First-principles data

- bare Cu(111), surface Cu atom (bonded to 9 Cu, and to O of the adsorbate; 0.1 Å above the adsorbate-free surface's top heavy atom) beside intact adsorbed MeSO3H, coverage 1.14 per nm²: r2SCAN on r2SCAN+rVV10 geometries Q_Bader of Cu (ground state) 0.17 e, q_Bader(Cu) with the core hole (hole charge included) 0.67 e